acid hydrolysis of the Si–F bond in Si(OH)F2-F by aqueous H3O⁺, associative attack at 1 molar etchant, with 3 more water molecules included explicitly by r²SCAN-D4/SMD//B3LYP-D4 (remark: this method missed its lab check; probably too high, as the hydronium must stay beside the bond) -> ΔG‡(25 °C, largest rise from reactants or any earlier minimum) 69.4 kJ mol⁻¹, log10 of the reaction rate per bond in 1/s from the Eyring equation at 25 °C with 1 M etchant 0.6
B1-phase GaN with Zr occupying 12.5% of the cation sites and 4.17% of the cation sites vacant for charge compensation, fully relaxed Ga40Zr6N48 supercell, one special quasi-random structure by r2SCAN (remark: not checked against measurements) -> lattice parameter a 4.291 Å
Hf(NH)Cl4* → Hf(NH)Cl3* + Cl* on Hf/N-terminated HfN(100) by r²SCAN+rVV10//rev-vdW-DF2 (remark: this method puts whole depositions too far uphill; the program warned about an electronic state) -> ΔEr (each adsorbed species calculated separately) -0.52 eV
stepped Rh(211) with one Rh atom at a depth of 2.2 Å replaced by As by r²SCAN+rVV10 on rescaled rev-vdW-DF2 geometries (remark: the same calculation in rev-vdW-DF2 missed its lab check on pure metals; the slab may have a lower magnetic state) -> reaction energy of As-for-Rh substitution by AsH3 gas, with 3/2 H2(g) and solid Rh as by-products -1.04 eV, segregation energy relative to the equivalent site 4.5 Å below the surface (negative if this site is favored) -0.41 eV
two-atom system of uncharged Y and Os in free space, most stable electronic state found within the spin-unrestricted approach by scalar-relativistic r²SCAN -> ⟨S²⟩(R = 0.35 Å) 1.32, ⟨S²⟩(R = 0.4 Å) 3.77, ⟨S²⟩(R = 0.45 Å) 0.76, ⟨S²⟩(R = 0.5 Å) 0.75, ⟨S²⟩(R = 0.6 Å) 0.75, ⟨S²⟩(R = 0.7 Å) 0.75
two-atom system of uncharged He and In in free space, lowest-energy state found, ratio of the interatomic potential to the unscreened nuclear repulsion by scalar-relativistic r²SCAN (remark: not checked against measurements) -> screening function χ at an internuclear separation of 0.07 Å 0.566, screening function χ at an internuclear separation of 0.1 Å 0.469, screening function χ at an internuclear separation of 0.125 Å 0.404, screening function χ at an internuclear separation of 0.15 Å 0.353, screening function χ at an internuclear separation of 0.2 Å 0.279, screening function χ at an internuclear separation of 0.25 Å 0.227
Si-H-terminated α-cristobalite SiO2(101) (4.9 groups/nm²), reaction Si-H* + BuSH → Si-SBu* + H2 (BuSH = butanethiol), 1.63 nm² surface unit cell, gas-phase pressure of 10 Pa by transition-state theory on optB88-vdW//r²SCAN+rVV10 (remark: r2SCAN+rVV10 missed its lab check on sticking probabilities) -> log10(r_net / s⁻¹) per site at 150 °C, competing reactions neglected -18.2, log10(r_net / s⁻¹) per site at 250 °C, competing reactions neglected -14.9, log10(r_net / s⁻¹) per site at 350 °C, competing reactions neglected -12.6, log10(r_net / s⁻¹) per site at 450 °C, competing reactions neglected -10.9
H–Si(100)(2×1) with one Si–H bond per dimer atom, C atom (in C2H6N; bonded to 3 H and N; one of 2 alike) of the adsorbed product of the step Si-H* + HfCp(NMe2)3 → Si-NMe2* + HfH(C5H5)(NMe2)2, at a coverage of 0.85/nm² by r²SCAN on r²SCAN+rVV10 geometries (remark: the product may have lower forms) -> ground-state Bader charge of C 0.39 e, net Bader charge of the core-ionized carbon atom, core-hole charge included -0.75 e, number of electrons gained by the adsorbate on core-hole formation from Bader analysis, which overestimates the charge transfer 0.18
OsAl in Pm-3m, N trapped at a vacancy of Os, N coordinated by 2 Al and 3 Os, vacancy formation energy included, N from NH3 releasing H2, removed Os referenced to elemental Os by r²SCAN+rVV10 on rescaled r²SCAN geometries (remark: not checked against measurements) -> solution energy without ZPE correction 2.87 eV, solution energy including r2SCAN zero-point energy 2.46 eV
single copper adatom on a bare InP(110) surface by r²SCAN+rVV10 -> nearest-neighbor P distance at the saddle point of the minimum-barrier hop 2.41 Å, perpendicular height at the transition state for the most favourable hop, referenced to the clean surface's highest atom 0.05 Å, Bader charge at the saddle point of the lowest-barrier hop 0.22 e, magnitude of the adatom's Hirshfeld spin moment at the transition state of the lowest-barrier hop 0.08 μB
monoclinic ZrO2 in P21/c, O_i defect, defect charge 0, O site with CN = 3, C1 point symmetry by PBEsol at r²SCAN's lattice -> O–O bond length at the defect 1.467 Å
a-InGaZnO4 at a low density of 5.24 g/cm³, Ga atom (bonded to 4 O at 1.82 to 1.90 Å), defect-free quenched configuration #1 by r2SCAN (remark: such values missed their lab check; a learned potential made the glass; the sign means little, as η is near 1) -> C_Q (e²qQ/h) of ⁷¹Ga -10.8 MHz, ηQ 0.99
CF3 adsorbed on bare cubic TaN(100), distorted, coverage 0.65 per nm², reacted: split into CF2 (on Ta) and F (on Ta), 1 C-F bond opened by r²SCAN+rVV10 (remark: this method missed its lab check; the thin slab distorts; the surface is metastable, as it has a lower form; other products may be lower) -> ΔE_ads, reactive, from the gas phase (exothermic < 0) -4.24 eV
dissociative electron attachment to gas-phase ZnClI yielding Cl⁻ and ZnI by B2GP-PLYP-D3(BJ)//ωB97X-D3(BJ) (remark: not checked against measurements) -> thermodynamic energy threshold E_thr at 0 K 0.73 eV
polar orthorhombic (Pca21) HfO2 with In on 6.25% of the cation sites and compensating vacancies on 1.56% of the O sites, (111) film at -2% biaxial strain, one quasi-random Hf30In2O63 cell by PBEsol (remark: not checked against measurements) -> mean static relative permittivity at constant strain 21.1, ε⊥ (static, normal to the film plane, fixed strain) 22.6, ⟨ε∞⟩ 5.11, static relative permittivity εr along the long axis a at constant strain 18.7, low-frequency dielectric constant along [010], clamped cell 22.5, static relative permittivity εr along the polar c-axis at constant strain 22.1
gaseous GaMe2(NH2), name: amidodimethylgallium by r²SCAN-D4//ωB97X-D3(BJ) (remark: not checked against measurements; the ion is at best metastable) -> adiabatic electron affinity Eea -0.18 eV, VDE (anion) 0.49 eV